{"compound": "Ti6InSn2", "space_group": "P-62m", "method": "r2SCAN+SOC", "ΔEf [eV atom⁻¹]": -0.22}
{"compound": "Sc6Bi2SbS3", "space_group": "C2/m", "method": "PET-MAD-S 1.6 (machine-learned potential)", "ΔEf [eV atom⁻¹]": -1.47}